We ran r2SCAN on SrInN in P4/nmm and found that its ΔHf is -0.61 eV/atom.

When GaScLi2Cl6 in R3, rhombohedral is calculated with r2SCAN, the ΔHf is -1.93 eV/atom.

We ran r2SCAN+rVV10 on Tl2AsOF5 in I4mm and found that its ΔHf is -2.04 eV/atom.

We ran r2SCAN on IrRh6Fe2 in C2/m, monoclinic and found that its ΔHf is -0.05 eV/atom.

When Cd4Be3Si3O12Te in P-43n is calculated with r2SCAN, the ΔHf is -2.40 eV/atom.

When ZnAu6Hf in C2/m, monoclinic is calculated with r2SCAN, the ΔHf is -0.30 eV/atom.

When Pt5Cu5B2 in F-43m is calculated with r2SCAN, the ΔHf is -0.21 eV/atom.

We ran r2SCAN+rVV10 on LiBrO3 in P2_1, monoclinic and found that its ΔHf is -0.64 eV/atom. As measured, LiBrO3 (phase not stated) has a formation enthalpy of -356.4 kJ/mol, or -0.7388 eV/atom (single crystal, 298 K).

We ran r2SCAN on RuCu3K2F12 in C2, monoclinic and found that its ΔHf is -2.18 eV/atom.

When Bi2Ca4Sb in I-42d, tetragonal is calculated with r2SCAN+rVV10, the ΔHf is -1.08 eV/atom.

When Ti10Ge3Si3 in P-62m is calculated with r2SCAN, the ΔHf is -0.77 eV/atom.

When AlFe2O4 in P4_122, tetragonal is calculated with r2SCAN+U, the ΔHf is -2.24 eV/atom.

When C8H10K4O13 in C2, monoclinic is calculated with r2SCAN+rVV10, the ΔHf is -1.15 eV/atom.

We ran r2SCAN+rVV10 on Ba8RhPt3 in R-3m and found that its ΔHf is -0.55 eV/atom.

We ran r2SCAN on Zn3Fe13 in Amm2, orthorhombic and found that its ΔHf is 0.02 eV/atom.

When BiYBa2O6 in R-3, rhombohedral is calculated with r2SCAN, the ΔHf is -2.67 eV/atom.